First-principles data

Q: What does r2SCAN+rVV10 give for Hf3BN5 (Pnma)?
A: The computed smallest direct band-gap energy Eg,dir is 1.70 eV.

Q: What does r2SCANh give for GaBAs2 (I-42d)?
A: The computed smallest direct band-gap energy Eg,dir is 1.70 eV, the calculated density is 5.43 g/cc and the energy relative to competing phases is 113 meV per atom.

Task: estimate the HSE06 result for CaHg3As6O18Br2 (P1).
Answer: computed smallest direct band-gap energy Eg,dir 2.90 eV

Task: estimate the HSE06 result for K3CaY3Te7 (P3m1).
Answer: computed smallest direct band-gap energy Eg,dir 1.57 eV and computed band-gap energy (incl. SOC) 0.85 eV

Experimentally, Bi2Se3 (tetradymite type, R-3m) has a band gap of 0.28 eV.
Q: What does r2SCAN+rVV10 give for guanajuatite (Bi2Se3)?
A: The computed smallest direct band-gap energy Eg,dir is 1.27 eV.

Measurements on YFeO3 (Pnma) find a band gap of 2.58 eV.
Q: What does HSE06 give for orthorhombic YFeO3 (Pnma)?
A: The computed smallest direct band-gap energy Eg,dir is 3.63 eV.

Q: What does HSE06+D3 give for ScNbF7 (P21)?
A: The computed smallest direct band-gap energy Eg,dir is 3.00 eV and the calculated density is 3.98 g/cc.

Task: estimate the HSE06 result for LiAg2F6 (Pc).
Answer: computed smallest direct band-gap energy Eg,dir 1.83 eV